Calculated properties

[r2SCAN+rVV10] GaReI₆ (P1̄): enthalpy of formation = -0.3 eV atom⁻¹
[DFT (r2SCAN)] NdMo₂O₇ (Pnma): enthalpy of formation = -2.5 eV atom⁻¹
[r2SCAN+rVV10] CaAl₂TaS₆ (P2/m): enthalpy of formation = -1.4 eV atom⁻¹
[DFT (r2SCAN)] ZnGaN2 (P3m1): enthalpy of formation = -0.3 eV atom⁻¹
[r2SCAN+U] Sc₂GaTiO₆ (Ibca): enthalpy of formation = -3.3 eV atom⁻¹
[DFT (r2SCAN)] Cu₂S (Cmc2₁): enthalpy of formation = -0.2 eV atom⁻¹ [measured: Cu2S (α): formation enthalpy = -79.5 kJ/mol (298.15 K)]
[DFT (r2SCAN)] Mn₅Ir₃Pd₄ (P4/mmm): enthalpy of formation = -0.3 eV atom⁻¹
[DFT (r2SCAN)] InRhVO₆ (P1̄): enthalpy of formation = -1.8 eV atom⁻¹
[DFT (r2SCAN)] Ba₂La₂MgIr₂O₁₂ (R3̄): enthalpy of formation = -2.4 eV atom⁻¹
[r2SCAN+rVV10] Mg5Be7As8 (P-42m): enthalpy of formation = -0.4 eV atom⁻¹
[DFT (r2SCAN)] Ga2HfO3 (P21/c): enthalpy of formation = -2.4 eV atom⁻¹
[DFT (r2SCAN)] PtAl₄Ge₅ (C2/m): enthalpy of formation = -0.3 eV atom⁻¹
[DFT (r2SCAN)] Fe2Al2Si3 (P1): enthalpy of formation = -0.2 eV atom⁻¹
[DFT (r2SCAN)] Zn3InN3 (I41/amd): enthalpy of formation = 0.0 eV atom⁻¹
[DFT (r2SCAN)] Na₃MoN₃ (Cmc2₁): enthalpy of formation = -0.5 eV atom⁻¹
[DFT (PBEsol)] Nb₄VCo₃N (R3̄m): enthalpy of formation = -0.5 eV atom⁻¹
[DFT (r2SCAN)] CuGaSi2 (I4/mmm): enthalpy of formation = 0.2 eV atom⁻¹
[DFT (r2SCAN)] U5Co3Ni (P3m1): enthalpy of formation = -0.1 eV atom⁻¹
[r2SCAN+rVV10] SiN₂O₇ (P1̄): enthalpy of formation = -1.0 eV atom⁻¹
[r2SCAN+rVV10] YCr₂As₃ (I4/mmm): enthalpy of formation = -0.4 eV atom⁻¹
[DFT (r2SCAN)] Sr₃AuPO₂ (Pmma): enthalpy of formation = -2.0 eV atom⁻¹
[r2SCAN+U] Nb₂VO₅ (P1̄): enthalpy of formation = -2.6 eV atom⁻¹
[r2SCAN+rVV10] Cu₂PF (P1̄): enthalpy of formation = -0.9 eV atom⁻¹
[r2SCAN+rVV10] Zn₃Sb₂As₄ (P4₃2₁2): enthalpy of formation = -0.1 eV atom⁻¹